Simulation summary

TASK run on BaVCl₆ [R-3, No. 148], magnetic ordering: UUD finished: net magnetic moment μ = 0.0 μ_B/atom
SG4 run on TaS₃ [Cmcm, No. 63] (remark: doubtful: it includes the strain energy of another functional's geometry) finished: heat of formation = -0.8 eV atom⁻¹
vdW-DF3-opt2 run on ordered Cd₀.₅Zn₀.₅Se₀.₂₅Te₀.₇₅ [P3m1, No. 156] finished: heat of formation = -0.4 eV atom⁻¹
PBEsol run on IrNi₃Si₂ [P-6m2, No. 187] finished: atomic volume = 12 Å3/atom
PBEsol run on TaPtSi [Pnma], -0.75% biaxial strain in the (001) plane finished: calculated band-gap energy = 0.0 eV
HSEsol run on Pd₄CoIr₇ [C2, No. 5] finished: calculated band-gap energy = 0.0 eV
LDA run on SnPt₂STe₄Se [Cm, No. 8], under +3% shear between [001] and [010] finished: near-Fermi-level density of states (DOS, window half-width ≈ 0.2 eV) = 0.210 states/eV per atom
r2SCAN run on Y₃Ni₂Zn₃ [P-62m, No. 189] finished: near-Fermi-level density of states (DOS, window half-width ≈ 0.2 eV) = 0.630 states/eV per atom
PBEsol run on HfFeAuSi₂ [I-4m2, No. 119] (remark: without LO-TO splitting) finished: highest optical phonon frequency at Γ = 564 cm-1
PET-OMat-S (machine-learned potential) run on CaIr₂In₇ [I4/mmm, No. 139] finished: atomic volume = 24 Å3/atom
r2SCAN run on K2TaNbO6 [Cm] finished: a = 5.674 angstrom, length of lattice vector b = 5.664 angstrom, c-axis lattice parameter = 7.995 angstrom, calculated density = 5.792 g/cm³, mean nearest-neighbour distance = 2.089 angstrom, lattice parameter β (conventional cell) = 90.08 deg
MS2 run on BaMgO2 [P4/nmm] finished: calculated band-gap energy = 3.0 eV
HSE06 run on CsTaAs2O8 [C2/m], -0.5% biaxial strain in the (010) plane finished: a = 8.923 angstrom, length of lattice vector b = 5.468 angstrom, c-axis lattice parameter = 9.095 angstrom, calculated density = 4.436 g/cm³, mean nearest-neighbour distance = 1.820 angstrom, min. As–1NN distance = 1.631 angstrom
LDA run on CuBi₂O₆ [C2, No. 5] finished: near-Fermi-level density of states (DOS, window half-width ≈ 0.2 eV) = 0.538 states/eV per atom, largest atomic spin magnetic moment = 0.000 μ_B
PBEsol run on Mg₂ScTiIr₂Zn₂ [P-4m2, No. 115] finished: heat of formation = -0.5 eV atom⁻¹
rVV10 run on NbMo₂Te₆ [C2/m, No. 12] finished: near-Fermi-level density of states (DOS, window half-width ≈ 0.2 eV) = 0.383 states/eV per atom
PBEsol run on K₂VCl₅Br [I4mm, No. 107] finished: atomic volume = 25 Å3/atom
HSE06 run on ramsdellite TiO2 [Pnma], +1% biaxial strain in the (100) plane finished: first-shell O bond distance (max.) = 2.054 angstrom, strain along the (100) plane normal = -0.777 %
PBEsol run on Pt₆Cu₈SnPb [P-1, No. 2], -0.5% (001) biaxial strain finished: near-Fermi-level density of states (DOS, window half-width ≈ 0.4 eV) = 0.350 states/eV per atom, elastic strain energy = 0.510 meV atom⁻¹, mean in-plane normal stress in the tension-positive convention = -1.162 GPa
SevenNet-0 (machine-learned potential) run on Zr₄PtIn₃ [P4/mmm, No. 123] finished: GH = 22.60 GPa, Young's modulus (Voigt–Reuss–Hill average) = 63.13 GPa, C11 = 117.5 GPa, C12 = 88.27 GPa, C13 = 93.59 GPa, C33 = 134.1 GPa
CHGNet 0.3.0+D3(BJ) (machine-learned potential) run on C₄H₁₁NO₂ [P2₁/c, No. 14] (remark: without LO-TO splitting) finished: highest optical phonon frequency at Γ = 3333 cm-1
r2SCAN run on Pb4S3 [R-3m] finished: atomic volume = 27 Å3/atom
PBEsol run on ScGaGe [Cmcm] finished: Debye temperature from elastic wave velocities = 336.0 K
r2SCAN run on Mg₂AsN₃ [Cmce, No. 64] finished: harmonic mean of the directional hole effective masses = 0.989 m₀